Calculated properties

Ru (ruthenium metal) (P6<sub>3</sub>/mmc, no. 194), complex of two aluminum atoms replacing two ruthenium atoms, supercell size 96 sites, actual separation 5.05 Å, lattice-site separation 5.06 Å, 1 shared neighboring host atom by DFT-r2SCAN => relaxation volume difference ΔΩ<sub>rel</sub> (pair minus sum of isolated defects) -0.1 Å3, maximum displacement d<sub>max</sub> of the host atoms 0.03 Å, QTAIM atomic charge q(Al) 2.00 e, minimum Al-Ru distance 2.64 Å, displacement of Al from the ideal lattice site 0.00 Å
unsupported 8-cation-layer (011) slab cleaved from ferroelectric o-ZrO<sub>2</sub> (Pca21), bulk P along [001], NH<sub>3</sub> surface density of 3 per 38 Å² on each of the two faces by r2SCAN+rVV10 (remark: not checked against measurements; it may have no barrier to the lower form; only metastable) => mean QTAIM charge of O with 3 nearest-neighbour cations at the polarisation's positive face -1.32 e, avg. OH–cation bond length (OH bound to 1 cation, positive polar face) 2.06 Å, mean q<sub>Bader</sub> of OH bound to 1 cation (P+ surface) -0.72 e
alpha-quartz SiO2 (P3221), interstitial C, net spin 1 μB at charge -1 and 0 μB at charge -2 by DFT-r2SCAN (remark: such values missed their lab check) => E(q = -1, R<sub>eq</sub> of q = -2) − E(q = -1, R<sub>eq</sub> of q = -1) 1.33 eV, Huang–Rhys factor in charge state -1, starting from the geometry of charge state -2 24, effective phonon energy at charge -1, -1/-2 configuration coordinate 46 meV, E(q = -2, R<sub>eq</sub> of q = -1) − E(q = -2, R<sub>eq</sub> of q = -2) 1.34 eV, Huang–Rhys factor in charge state -2, starting from the geometry of charge state -1 23, effective phonon energy at charge -2, -1/-2 configuration coordinate 50 meV
wurtzite-structure GaN containing 8.33 at.% magnesium and 8.33 at.% germanium relative to total cations, zero stress, one Ga<sub>40</sub>Mg<sub>4</sub>Ge<sub>4</sub>N<sub>48</sub> special quasirandom structure (SQS) by DFT-HSE06 (remark: this method missed its lab check) => computed E<sub>g</sub> (counting any defect levels) 2.86 eV
amorphous InGaZnO_x (In/Ga/Zn molar ratio 5/1/6), In atom (bonded to 4 O; to 5 O without the defect; 2.28 Å from the defect) at an O vacancy (charge 0; the missing O was bonded to 2 In and 2 Zn; nearest metals In at 1.6 Å, Zn at 1.8 Å, Zn at 2.1 Å, In at 2.3 Å and Ga at 3.7 Å) by LAK on r2SCAN geometries (remark: such values missed their lab check, which had only other elements; a learned potential made the glass) => ¹¹⁵In quadrupole coupling C_Q (eQV_zz/h) 217 MHz
Mo (molybdenum) (Im-3m, no. 229), [110] compression with full transverse and shear relaxation by DFT-r2SCAN => relative volume change at 11% compressive strain -2.4 %, relative volume change at 12% compressive strain -2.2 %, relative volume change at 13% compressive strain -2.0 %, relative volume change at 14% compressive strain -1.4 %
low-density amorphous InGaZnO<sub>4</sub> (5.53 g/cm³), O atom (bonded to 1 In, 1 Ga and 2 Zn; to 1 In, 2 Ga and 2 Zn without the defect; 3.99 Å from the defect) at an O vacancy (charge +2; the missing O was bonded to 3 In; nearest metals In at 2.3 Å, In at 2.4 Å, In at 3.0 Å, Ga at 3.5 Å and In at 3.6 Å) by HSE06 on r2SCAN geometries (remark: such values missed their lab check; a learned potential made the glass; includes a lasting rearrangement of the glass; the sign means little, as η is near 1) => ¹⁷O quadrupolar coupling constant C_Q 2.03 MHz
silicon (100) surface in the 2×1 reconstruction with one fluorine atom bonded to each dimer atom, Cl atom (bonded to Mo; one of 2 alike) of intact adsorbed MoO2Cl2, θ = 0.85 nm⁻² by r2SCAN on r2SCAN+rVV10 geometries (remark: a bond of the surface opens; less sure, as electrons probably drifted into a level that the hole pulls down) => Bader atomic charge q(Cl) in the core-hole final state, hole charge counted 0.12 e, Bader electrons gained by the adsorbate upon core-hole creation (overestimates the charge transfer) 0.38
Cl-covered Si(001)-2×1, with one P atom just under the site, reaction SiCl2(g) + Cl* → SiCl3* (insertion in a surface bond) at a surface Si atom, 2.36 nm² cell by r2SCAN+rVV10 => Si-Si bond length of the newly formed bond in the product 2.37 Å, product-state bond length of the newly formed Si–Cl bond 2.02 Å
fcc Al Σ5 (210)[001] symmetric tilt grain boundary with Cu segregant, interstitial site, solute coverage 5.61 atoms/nm² by DFT-r2SCAN => minimum Cu-Al distance 2.46 Å, dilation normal to the GB plane relative to the clean GB 0.43 Å
H<sub>2</sub>O* + I* → HI* + OH* on Si-terminated Mo<sub>3</sub>Si(110) by harmonic transition-state theory on RPBE//rev-vdW-DF2 => log10 of the forward rate coefficient in s⁻¹ per surface site at 200 °C, for unit coverages of the reactants 4.1, log10 of the forward rate coefficient in s⁻¹ per surface site at 300 °C, for unit coverages of the reactants 5.5, log10 of the forward rate coefficient in s⁻¹ per surface site at 400 °C, for unit coverages of the reactants 6.5, log10 k<sub>b</sub> (s⁻¹ per site, unit coverages) at 300 °C 9.5
V_O near the interface of Al<sub>2</sub>O<sub>3</sub> with cation-terminated In<sub>0.5</sub>Ga<sub>0.5</sub>As(001), 5.8 Å into the amorphous Al2O3 from interface 1, the upper cation-terminated (001) face of In0.5Ga0.5As against Al2O3, total charge +2, reaction: H in the O vacancy + H on a nearby anion → the vacancy + H2 by DFT-HSE06 (remark: one path at one site in one model; not checked against measurements) => ΔE‡ (forward) 0.48 eV, E<sub>a</sub>,rev 0.04 eV, E<sub>FS</sub> − E<sub>IS</sub> 0.44 eV
gaseous SiFI2, name: fluorodiiodosilyl radical by ωB97X-D3(BJ) => harmonic frequency 1 of 6 (lowest to highest) 78 1/cm, harmonic frequency 2 of 6 (lowest to highest) 178 1/cm, harmonic frequency 3 of 6 (lowest to highest) 205 1/cm, harmonic frequency 4 of 6 (lowest to highest) 344 1/cm, harmonic frequency 5 of 6 (lowest to highest) 448 1/cm, harmonic frequency 6 of 6 (lowest to highest) 882 1/cm
fluorosilicate glass (SiOF) with 7% F (modelled as Si36F8O68), one H2O molecule by transition-state theory on PBE0-D3(BJ) on r2SCAN+rVV10 geometries (remark: not checked against measurements; the glass is a bond-switching model; uncertain by an order of magnitude or more; a real film may be far more permeable; in some cells one of the path's saddles is unconfirmed, so the barrier may be too low) => median log10 gas permeability over 5 cells (mol·m⁻¹·s⁻¹·Pa⁻¹, dilute limit, 200 °C) -16.5, median log10 gas permeability over 5 cells (mol·m⁻¹·s⁻¹·Pa⁻¹, dilute limit, 400 °C) -16.0, median log10 gas permeability over 5 cells (mol·m⁻¹·s⁻¹·Pa⁻¹, dilute limit, 900 °C) -15.3
gas-phase dissociation MoO(OMe)⁻ → MoO + OCH3⁻ by ωB97M-V//ωB97X-D3(BJ) (remark: not checked against measurements) => dissociation energy at 0 K 4.04 eV
CH<sub>3</sub>C(O)CHC(CH<sub>2</sub>)O* + O* -> CH<sub>2</sub>C(O)CHC(CH<sub>2</sub>)O* + OH* on Rh (211) by r2SCAN+rVV10//rev-vdW-DF2 (remark: not checked against measurements; the slab's lower magnetic state isn't used) => reaction energy at infinite separation of the adsorbed species -0.51 eV
baddeleyite-type hafnium dioxide, V<sub>O</sub> center, q = -2, S = 1, 4-coordinate O site, mean O–Hf distance 2.20 Å, near-C1 symmetry by PBEsol on HSE06 geometries (remark: the ground state is unsure) => integrated spin density summed over all Hf sites 1.35 electrons, integrated spin density summed over all O sites 0.65 electrons
RuAl (ruthenium aluminide) (Pm-3m, no. 221), freestanding nanowire (growth direction [100], diameter 0.82 nm), 12 atoms per unit cell, composition Al<sub>6</sub>Ru<sub>6</sub> by DFT-r2SCAN (remark: not checked against measurements; magnetic here, unlike the bulk, perhaps spuriously) => E − E<sub>bulk</sub> per atom at 0 K 1.106 eV atom⁻¹, excess energy per unit nominal surface area at 0 K 2.75 J/m²
GeAsSe (Pnna, no. 52), Br<sub>Se</sub> center, each chemical potential set to the energy per atom of the pure element by r2SCAN+rVV10 with HSE06 band edges (remark: not checked against measurements) => ΔH<sub>f</sub> (E<sub>F</sub> = E<sub>VBM</sub> + E<sub>g</sub>/2) 0.57 eV, preferred defect charge q with the electron chemical potential at mid-gap 1 e
hexagonal tantalum disilicide, r2SCAN-relaxed structure by LAK + Boltzmann transport with a constant mean free path (remark: the same calculation in r2SCAN missed its lab check; the mean Hall coefficient's sign depends on the scattering that is assumed) => ordinary R<sub>H</sub> at 295 K (H ∥ a, low-field limit, negative if electron-like) 1.29 ×10⁻¹⁰ m³/C, low-field ordinary Hall coefficient R<sub>H</sub> at 295 K for B ∥ c 4.82 ×10⁻¹⁰ m³/C, ordinary Hall coefficient R<sub>0</sub> in the weak-field limit at 295 K, averaged over directions (negative for electron-like carriers) 2.47 ×10⁻¹⁰ m³/C
bare TiN(100), reaction C2H3O2* → CH3* + CO2 at a full inhibitor layer of acetic acid (bound by AcOH → C2H3O2* + ½ H2; 5.6 per nm²), 1.78 nm² cell by transition-state theory on r2SCAN+rVV10 (remark: this method missed its lab check on layers' densities and losses; with estimated vibrations) => E<sub>A</sub> (Arrhenius) for volatile product desorption at 250 °C 0.62 eV, log10 of the frequency factor for desorption of the gaseous product in s⁻¹ at 250 °C 16.1, log10 k<sub>des</sub> (k<sub>des</sub> in s⁻¹) for the gaseous product at 250 °C 10.1
H-terminated Ge(001)-(2×1) except at the reaction site, reaction SiH3* + H* → SiH2* + H2(g) (elimination from an adsorbed fragment; the group's H leaves with the other site's H) at neighbouring atoms of two dimers in one row (Ge-SiH3 and Ge-H), 2.56 nm² surface cell by transition-state theory on rev-vdW-DF2//r2SCAN+rVV10 (remark: not checked against measurements; may be too high, as the path was followed without spin) => base-10 logarithm of the barrier-crossing rate constant in s⁻¹ at 300 °C -5.0, base-10 logarithm of the barrier-crossing rate constant in s⁻¹ at 400 °C -2.2, base-10 logarithm of the barrier-crossing rate constant in s⁻¹ at 500 °C -0.1
CH<sub>4</sub> adspecies on the Al termination of Al<sub>3</sub>Ti(110) by detailed balance with unit sticking on optB88-vdW//rev-vdW-DF2 (remark: the same calculation in rev-vdW-DF2 missed its lab check on binding energies) => log10(k<sub>d</sub>/s⁻¹) for desorption at 200 °C 11.2, log10(k<sub>d</sub>/s⁻¹) for desorption at 300 °C 11.3, log10(k<sub>d</sub>/s⁻¹) for desorption at 400 °C 11.3
the reaction cyclo[CH2CH2CH2CH2CH2CH2]* → cyclo[CH2CH2CH2CH2CH2CH]* + H* on Cu(111) by RPBE//rev-vdW-DF2 => E<sub>TS</sub> relative to the gas-phase reactant 2.13 eV
AlN(0001), with OH on three in four of the top Al atoms and H2O on the rest, etch step *Al + *OH + HF(g) → *Al-F + H2O(g) (HF turning OH into H2O), 1.00 nm² cell by r2SCAN+rVV10 (remark: the polar slab has an unscreened field; the surface is metastable, as it has a lower form) => Al-F distance in the product between the atoms that were meant to bond 3.53 Å
amorphous In-Ga-Zn oxide (In:Ga:Zn = 5:1:3), O atom (bonded to 2 In and 2 Zn; 3.58 Å from the defect) at interstitial H (charge -1; as H on metal; nearest metals Zn at 1.7 Å, In at 1.7 Å, Zn at 2.5 Å, In at 3.1 Å and In at 3.3 Å) by DFT-r2SCAN (remark: such values missed their lab check; a learned potential made the glass; usually not the lowest form at this charge) => ¹⁷O quadrupolar coupling constant C_Q 2.20 MHz, asymmetry parameter of the nuclear quadrupole interaction 0.51
P42/nmc tetragonal Hf<sub>0.5</sub>Zr<sub>0.5</sub>O<sub>2</sub>, Ba on 3.12% of cation sites, compensating O vacancies on 1.56% of O sites, on a (001) polar-phase template at -2% epitaxial strain, in its own energetically favored orientation, one Zr<sub>16</sub>Hf<sub>15</sub>BaO<sub>63</sub> quasirandom configuration by DFT-PBEsol (remark: not checked against measurements; the tetragonal cell is distorted, and is tetragonal only on average) => mean electronic dielectric constant 5.35
rutile cell of 8 TiO<sub>2</sub> formula units in which silicon replaces 1 of the titanium atoms, (110) film with the in-plane lattice parameters of IrO<sub>2</sub>, Cm symmetry, ideal rutile axes ordered a ≤ b, one domain, cell shape and volume fixed, 0 K by DFT (LDA) (remark: the same calculation in r2SCAN+rVV10 missed its lab check; for one orientation of the dopants; the cell is polar, so this may be a frozen ferroelectric's response; undoped rutile TiO2 comes out much too soft) => smallest principal static dielectric constant ε<sub>s</sub>,min 43.4, intermediate principal component of the diagonalized static dielectric tensor 58.1, highest principal value of the static permittivity tensor 62.4
hydrogenated amorphous silicon carbonitride (a-SiCN:H, 39 at.% H, Si<sub>36</sub>N<sub>22</sub>C<sub>28</sub>H<sub>54</sub> cell), reaction Si-H + H2O → Si-OH + H2 of one molecule with one Si-H bond, at one 1.48 Å bond picked for a low product, with the attacked Si bonded to 2 H, 1 N and 1 C, and the leaving H to 1 Si, with the molecule beside it, before it reacts by r2SCAN+rVV10 (remark: the glass is a bond-switching model) => Si(attacked)–H(leaving) distance 1.48 Å, distance between the attacked Si and the O of the molecule 3.46 Å, separation between the incoming molecule's O and the transferred H 0.97 Å, leaving-H to transferred-H distance 1.91 Å
3-layer stack of GaSe in AbbA CaaC AbbA stacking, site order: bottom to top, uppercase = anion by r2SCAN+rVV10 => lattice constant (fixed at the monolayer value) 3.751 Å
gaseous GaOI, name: iodooxogallium by ωB97M-V without VV10//ωB97X-D3(BJ) (remark: not checked against measurements) => isotropic static electronic polarizability 9.75 Å3
amorphous Al2O3 with 7.2 OH per nm², surface O atom (bonded to H and 2 Al, and to Mg of the adsorbate; donating an H bond to O; 1.3 Å below the adsorbate-free surface's top heavy atom) beside intact adsorbed MgCp2, coverage 0.90 per nm² by r2SCAN+rVV10 (remark: one small patch, and a learned potential made the glass; the surface is metastable, as it has a lower form; partly dissociated, with a bond stretched by over 18%; a bond of the surface opens) => O–H bond length 0.99 Å, minimum bond distance r<sub>min</sub>(O–Al) 1.88 Å, max. O-Al bond distance 1.93 Å, bond length between surface O and adsorbate Mg 2.19 Å, H···O distance of the donated hydrogen bond 1.83 Å